{"compound": "TiTa6W5", "space_group": "P2/m", "method": "DFT-r2SCAN", "magnetic moment per atom [μB/atom]": 0.00}
{"compound": "Cu₁₆FeIn₇O₃₂", "space_group": "No. 5", "method": "r2SCAN+U", "magnetic moment per atom [μB/atom]": 0.00}
{"compound": "Ti₂VO₄", "space_group": "No. 95", "method": "r2SCAN+U", "magnetic moment per atom [μB/atom]": 0.00}
{"compound": "xanthiosite (Ni3(AsO4)2)", "space_group": "P21/c", "method": "r2SCAN+U", "magnetic moment per atom [μB/atom]": 0.00}